1. Mg2Cd2ZnS5 (Cm), (010) face, 8.0 Å film: HSE06 hybrid DFT ionization potential 6.89 eV
2. NaMg2AlS4 (I-42m), (100) surface, 6.0 Å film: BLYP ionization potential 5.46 eV
3. rock-salt KBr, (001) face, 16.4 Å film: PBEsol+D3(BJ) ionization potential 5.74 eV; vs expt.: KBr (Fm-3m): ionisation energy = 8.37 eV (photoelectric threshold)
4. In3Ga2AsSb4 (Imm2), (100) face, 4.4 Å film: HSE06 hybrid DFT ionization potential 5.14 eV
5. Ag2GeTe3 (Imm2), (100) face, 8.9 Å film: DFT-LDA ionization potential 5.12 eV
6. Cu2SnCl6 (R3), isolated sheet, 2 layers: rVV10 (remark: doubtful) ionization potential 6.20 eV
7. Mg2Al2S2Se3, neutral selenium vacancy defect (Vac_Se) (3-fold site) in a sheet, 36-atom cell: DFT-LDA ionization potential 4.94 eV
8. RbLi2AcBi2 (P-3m1), (11-20) surface, 9.8 Å film: HSE03 ionization potential 3.50 eV
9. Pb2SnSSe2 (Imm2), (100) face, 4.2 Å film: SCAN ionization potential 4.86 eV
10. K3LaF6 (C2/m), (010) face, 13.3 Å film: r2SCAN meta-GGA ionization potential 7.55 eV
11. InBP2 (R3m), (11-20) face, 9.1 Å film: r2SCAN meta-GGA ionization potential 5.04 eV
12. α-RhBi2, (010) face, 6.8 Å film: DFT (PBEsol) ionization potential 4.14 eV